[r2SCAN] Al₅CoV in P4/mmm, No. 123: DOS at the Fermi level = 0.29 per eV per atom
[r²SCAN+rVV10] Ni₂TaSe₃ in P2₁/m, No. 11: DOS at the Fermi level = 0.47 per eV per atom
[r2SCAN] SrFe2Al9 in P6/mmm: DOS at the Fermi level = 0.39 per eV per atom
[r2SCAN] Ag₃Mg₅Ca₂ in Cmc2₁, No. 36: DOS at the Fermi level = 0.49 per eV per atom
[r2SCAN] Ga₃CrTi₄ in I4/mmm, No. 139: DOS at the Fermi level = 0.62 per eV per atom
[r²SCAN+rVV10] C18H8N5S2 in P21/m: DOS at the Fermi level = 0.12 per eV per atom
[r2SCAN] CaPt2In2 in P21/m: DOS at the Fermi level = 0.40 per eV per atom
[r2SCAN] Rh₄TiZr₃ in P4/mmm, No. 123: DOS at the Fermi level = 1.20 per eV per atom
[r2SCAN] NiTi₆Ge₂ in P6̄2m, No. 189: DOS at the Fermi level = 0.59 per eV per atom
[r2SCAN] CeNa₅O₅ in C2/m, No. 12: DOS at the Fermi level = 0.50 per eV per atom
[r²SCAN+rVV10] Pd₄SrBa₂Sb₃ in P4̄m2, No. 115: DOS at the Fermi level = 0.43 per eV per atom
[r2SCAN] CoMg₂₃Y₆ in Fm3̄m, No. 225: DOS at the Fermi level = 0.61 per eV per atom